Simulation summary

rev-vdW-DF2//r2SCAN+rVV10 predicts that tricarbonyl(cycloheptatriene)molybdenum adsorbed on model SiOCH: methylated a-SiO2, 2.8 Si-CH3 nm⁻², 1.4 OH nm⁻² (1.45 nm² cell) (remark: not checked against measurements; one patch of a glass that a learned potential made; the slab may have a lower form) has a molecular E_ads, negative for exothermic adsorption of -0.72 eV.

rev-vdW-DF2//r2SCAN+rVV10 predicts that (benzene)(1,3-cyclohexadiene)ruthenium adsorbed on a full inhibitor layer of acetylacetone (enol) (bound by Hacac → C5H7O2* + ½ H2; 2.5 per nm²), less one molecule per cell, on clean Ru(0001) (1.57 nm² cell) (remark: not checked against measurements) has a molecular E_ads, negative for exothermic adsorption of -0.77 eV.

r2SCAN+rVV10 gives bis(ethylcyclopentadienyl)ruthenium adsorbed on a full inhibitor layer of butanethiol (bound by BuSH → C4H9* + S* + ½ H2; 2.7 per nm²) on clean W(110) (1.48 nm² cell) (remark: not checked against measurements) a molecular E_ads, negative for exothermic adsorption of -0.92 eV.

rev-vdW-DF2//r2SCAN+rVV10 predicts that (cyclopentadienyl)tris(dimethylamido)hafnium adsorbed on a full inhibitor layer of 2,2,6,6-tetramethyl-3,5-heptanedione (enol) (bound by Hthd + NH2* → C11H19O2* + NH3; 1.7 per nm²), less one molecule per cell, on a-Si3N4 with 4.3 NH2/nm² and 4.3 NH/nm² (1.16 nm² cell) (remark: not checked against measurements; one patch of a glass that a learned potential made; the reference layer relaxed to a lower form; the slab has a lower form) has a molecular E_ads, negative for exothermic adsorption of -0.82 eV.

rev-vdW-DF2//r2SCAN+rVV10 predicts that tricarbonyl(1,3-cyclohexadiene)ruthenium adsorbed on a full inhibitor layer of pyridine (bound by pyridine → C5H4N* + ½ H2; 4.5 per nm²), less one molecule per cell, on bare TiN(100) surface (1.78 nm² cell) (remark: not checked against measurements) has a molecular E_ads, negative for exothermic adsorption of -0.33 eV.

ωB97M-V//r2SCAN+rVV10 gives Mo(CO)6 adsorbed on a full inhibitor layer of benzenethiol (bound by PhSH + OH* → C6H5S* + H2O; 2.7 per nm²), less one molecule per cell, on a-Al2O3 with an OH site density of 7.2 sites/nm² (1.11 nm² cell) (remark: not checked against measurements; a better pose may have been missed; one patch of a glass that a learned potential made; the slab has a lower form) a molecular E_ads, negative for exothermic adsorption of -0.72 eV.

optB88-vdW//r2SCAN+rVV10 gives tricarbonyl(cycloheptatriene)molybdenum adsorbed on a full inhibitor layer of 3-hexyne (bound by hexyne → C6H9* + ½ H2; 3.3 per nm²), less one molecule per cell, on bare Mo(110) (1.54 nm² cell) (remark: not checked against measurements) a molecular E_ads, negative for exothermic adsorption of -0.77 eV.